When B1 cadmium monoxide(001) (thickness t = 21.5 Å) is calculated with DFT (PBE), the work function Φ is 4.99 eV.